| Crystal | Symmetry | Case | Theory | Remark | Result | experiment |
|---|---|---|---|---|---|---|
| ordered In$_{0.25}$Al$_{0.75}$S | P6$_{3}$mc | - | PBEsol+D3(BJ) | - | calculated min. direct gap 2.202 eV | - |
| Au$_{2}$KP | I$\bar{4}$2d | biaxially strained by +1.5% in the (001) plane | HSE06 | doubtful | calculated min. direct gap 1.641 eV; hole effective mass m$_{h}$* harmonically averaged over directions 0.437 m_0; E$_{strain}$ 0.683 meV per atom; direction-averaged in-plane stress σ$_{ip}$ (positive for tension) 0.244 GPa | - |
| ordered In$_{0.75}$Ga$_{0.25}$Te | - | freestanding sheet, -0.75% uniaxial strain along the shortest lattice vector | rSCAN | - | calculated min. direct gap 1.742 eV | - |
| BiSbSeTe$_{2}$ | C2 | - | B3LYP | - | calculated min. direct gap 1.453 eV | - |
| Sr2MgCd3Sb2Bi2 | Cm | - | HSE06 | - | calculated min. direct gap 0.605 eV | - |
| ClHSTi | R3m | biaxially strained by -0.8% in the (0001) plane | HSE06+D3 | - | calculated min. direct gap 2.409 eV; hole effective mass m$_{h}$* harmonically averaged over directions 0.896 m_0; E$_{strain}$ 1.829 meV per atom; direction-averaged in-plane stress σ$_{ip}$ (positive for tension) -2.067 GPa | - |
| C2N4O4S3 | C2/c | -1% biaxial strain in the (001) plane | r2SCAN+D3(BJ) | - | calculated min. direct gap 1.903 eV | - |
| cinnabar (mercury sulfide) | - | - | GW (G0W0 from r2SCAN) | - | calculated min. direct gap 2.825 eV | band gap 2.1 eV (cinnabar (alpha), direct) |
| Fr$_{2}$LiNaSe$_{2}$ | P$\bar{4}$m2 | under uniaxial strain of +3% in the [100] direction | sX-LDA | - | calculated min. direct gap 2.225 eV; median energy of optical excitations 5.730 eV | - |
| BeCu$_{2}$GeS$_{4}$ | I$\bar{4}$ | (001) plane strained biaxially by -1.5%, remaining dimensions unchanged | GW (G0W0 from r2SCAN) | - | calculated min. direct gap 2.273 eV; median energy of optical excitations 6.468 eV | - |
| MgMoN2 | P63/mmc | +3% biaxial strain in the (0001) plane, other dimensions held | PBE0@PBE | - | calculated min. direct gap 2.850 eV | - |
| AsB$_{7}$P$_{2}$Sb$_{4}$ | R3m | - | GW (G0W0 from HSE06) | - | calculated min. direct gap 1.600 eV | - |